Calculated properties

We ran TASK on the C_Si defect near the polar-face SiO₂/4H-SiC interface (Si-face (0001) 4H-SiC/a-SiO₂ interface 1, site 1.3 Å into the SiO₂, bonded to 4 O) (remark: one site in one model; shallow levels aren't counted) and found that its energetically favored charge state across the whole 4H-SiC bandgap is 0.00 e.